{"compound": "tetragonal BeHg₃Se₄", "space_group": "I4̄2m, No. 121", "system": "temperature: 300", "method": "HSE06", "κ_L along c at 300 K (HSE06, phonon BTE) [W/m-K]": 0.98}
{"compound": "monoclinic GeO₆Si₂", "space_group": "C2, No. 5", "system": "temperature: 300", "method": "HSE06", "κ_L along c at 300 K (HSE06, phonon BTE) [W/m-K]": 7.06}